Calculations on Hf2Si in Pnma, orthorhombic with SevenNet-0 (machine-learned potential) yield a θ_D from the mean sound velocity of 229.1 K.
Calculations on Ca3GeSe4 in P4/mmm, tetragonal with PBEsol yield a θ_D from the mean sound velocity of 323.3 K.